Simulation summary

molybdenum vanadium selenide MoVSe<sub>4</sub> (#6), isolated sheet, 1 monolayer | r²SCAN+D3(BJ) | cleavage energy: 0.49 J/m2
MgCu3O4 (Cmmm) | SOGGA (remark: doubtful: the cell's symmetry or starting geometry may have kept it from a lower structure) | energy of formation: -1.02 eV/atom
Nb2WMoSi8 (Cmm2), neutral Si vacancy (next to 1 Mo, 1 Nb, 5 Si and 3 W), 36-atom cell | hybrid DFT (HSE06) | density of states within about 0.4 eV of the Fermi level: 0.249 states/eV per atom
Ti<sub>3</sub>SiO<sub>8</sub> (#6), Ti-site Bi (site 3 of 3), substitution level 1/6 | DFT (PBEsol) | net spin moment of the cell: 1 μB | largest spin moment on one atom: 0.148 μB
Li<sub>3</sub>MnPt<sub>4</sub>Sn<sub>4</sub> intermetallic (#215) | DFT (r2SCAN) (remark: not the ground state) | volume: 19.7 Å³/atom
Mg<sub>4</sub>AlSn intermetallic (#123), (101) slab, 11.6 Å thin film | DFT (PBEsol) | surface energy: 0.60 J/m2
RuPtNi<sub>2</sub> intermetallic (#119), (100) slab, 3.6 Å thin film | DFT (PBEsol) | surface energy: 2.69 J/m2
Hf<sub>5</sub>Ru<sub>4</sub>Zn intermetallic (#123), neutral vacancy on the Zn sublattice, 40-atom supercell, elemental reference states | DFT (r2SCAN) | defect formation energy: 1.70 eV